According to r²SCAN, Sr5Ir2Zn5 (#12) has a bare Drude plasma energy of 2.82 eV, a minimum unscreened plasma energy over polarizations of 2.18 eV, a lowest bulk plasmon energy of 11.01 eV, a plasmonic quality factor −ε_1/ε_2 at 633 nm of 0.21, a solar absorptivity of the opaque material of 43 % and a T_lum (film thickness 10 nm) of 38 %.

According to r²SCAN+rVV10, La5PtSb2 (#55) has a bare Drude plasma energy of 1.72 eV, a minimum unscreened plasma energy over polarizations of 1.35 eV, a lowest bulk plasmon energy of 13.00 eV, a plasmonic quality factor −ε_1/ε_2 at 633 nm of 0.03, a solar absorptivity of the opaque material of 48 % and a T_lum (film thickness 10 nm) of 41 %.

According to r²SCAN, SrMg4Ge2 (P42/mnm) has a bare Drude plasma energy of 2.96 eV, a minimum unscreened plasma energy over polarizations of 2.59 eV, a lowest bulk plasmon energy of 12.57 eV, a solar absorptivity of the opaque material of 45 %, a T_lum (film thickness 10 nm) of 17 % and a spectral width of the indefinite-permittivity range of 0.00 eV.

At the r²SCAN level, Ba2Pd3Ga2 (C2/m) shows a bare Drude plasma energy of 3.25 eV, a minimum unscreened plasma energy over polarizations of 1.89 eV, a lowest bulk plasmon energy of 8.61 eV, a plasmonic quality factor −ε_1/ε_2 at 633 nm of 0.20, a solar absorptivity of the opaque material of 45 % and a T_lum (film thickness 10 nm) of 40 %.

According to r²SCAN, NbPd2Au6 (C2/m) has a bare Drude plasma energy of 3.63 eV, a minimum unscreened plasma energy over polarizations of 3.19 eV, a solar absorptivity of the opaque material of 39 %, a T_lum (film thickness 10 nm) of 11 %, a spectral width of the indefinite-permittivity range of 0.00 eV and a ⟨ε_2^inter⟩ (800–2500 nm) of 36.

According to r²SCAN, Sc4AgAl3 (I4/mmm) has a bare Drude plasma energy of 3.28 eV, a lowest bulk plasmon energy of 13.70 eV, a plasmonic quality factor −ε_1/ε_2 at 633 nm of 0.12, a solar absorptivity of the opaque material of 46 %, a T_lum (film thickness 10 nm) of 25 % and a spectral width of the indefinite-permittivity range of 0.00 eV.

According to r²SCAN, Ir3ZnGa2 (#123) has a bare Drude plasma energy of 5.91 eV, a minimum unscreened plasma energy over polarizations of 5.63 eV, a lowest bulk plasmon energy of 20.03 eV, a solar absorptivity of the opaque material of 45 %, a T_lum (film thickness 10 nm) of 30 % and a spectral width of the indefinite-permittivity range of 0.00 eV.

At the r²SCAN level, Pd8Sb2Se (C2/m) shows a bare Drude plasma energy of 3.74 eV, a minimum unscreened plasma energy over polarizations of 2.58 eV, a plasmonic quality factor −ε_1/ε_2 at 633 nm of 0.15, a solar absorptivity of the opaque material of 42 %, a T_lum (film thickness 10 nm) of 32 % and a spectral width of the indefinite-permittivity range of 0.00 eV.

At the r²SCAN level, Y2ScRuGa3Ge2 (Amm2) shows a bare Drude plasma energy of 2.01 eV, a minimum unscreened plasma energy over polarizations of 1.70 eV, a lowest bulk plasmon energy of 15.24 eV, a solar absorptivity of the opaque material of 50 %, a T_lum (film thickness 10 nm) of 21 % and a spectral width of the indefinite-permittivity range of 0.00 eV.

At the r²SCAN level, Zr3NiRh2 (#65) shows a bare Drude plasma energy of 5.48 eV, a minimum unscreened plasma energy over polarizations of 4.97 eV, a lowest bulk plasmon energy of 11.68 eV, a plasmonic quality factor −ε_1/ε_2 at 633 nm of 0.30, a solar absorptivity of the opaque material of 39 % and a T_lum (film thickness 10 nm) of 40 %.

According to r²SCAN, CaMnCoSi2 (#119) has a bare Drude plasma energy of 3.29 eV, a minimum unscreened plasma energy over polarizations of 3.21 eV, a lowest bulk plasmon energy of 16.74 eV, a solar absorptivity of the opaque material of 50 %, a T_lum (film thickness 10 nm) of 28 % and a spectral width of the indefinite-permittivity range of 0.00 eV.

According to r²SCAN, Ni6AsTe2 (#107) has a bare Drude plasma energy of 4.02 eV, a minimum unscreened plasma energy over polarizations of 1.94 eV, a lowest bulk plasmon energy of 18.67 eV, a plasmonic quality factor −ε_1/ε_2 at 633 nm of 0.30, a solar absorptivity of the opaque material of 41 % and a T_lum (film thickness 10 nm) of 36 %.